Simulation summary

LiGaS2 in I-42d, As dopant on a S site, substitution level 1/16; HSE06@PBE; calculated maximum gap around the Fermi energy 1.687 eV; calculated HOMO-LUMO gap 1.450 eV; total magnetic moment per cell 1 Bohr magnetons; maximum local spin moment 0.290 Bohr magnetons [measured: undoped LiGaS2 (Pna21): band gap 4.15 eV]